ordered Ga0.6Al0.4As0.6P0.2Sb0.2 (C2, #5) by hybrid DFT (HSE06) -> mean interatomic distance between phosphorus and its 4 nearest neighbouring atoms 2.402 Å, mean interatomic distance between arsenic and its 4 nearest neighbouring atoms 2.469 Å